Crystal & System & Theory & Remark & +1/-1 trap level above the valence band edge of 4H-SiC [eV] & +1/-1 ionization level below the CBM of 4H-SiC [eV] & Defect level (+1/-1) above E$_{V}$ of a-SiO$_{2}$ [eV] & Energy from the +1/-1 transition level up to the amorphous SiO$_{2}$ CBM [eV] \\
\hline
H_i near the interface of nitrided SiO$_{2}$ with polar-face 4H-SiC & nitrided SiO$_{2}$/4H-SiC(000$\bar{1}$) interface 2 (C face), 0.3 Å into the a-SiO$_{2}$, bound to 1 N in the +1 charge state and 1 C in the -1 state & HSE & one site in one model; includes a wider rearrangement of the stack; its rebonding leaves an atom further out short of a bond; this method missed its lab check & 1.59 & 1.54 & 3.86 & 3.61 \\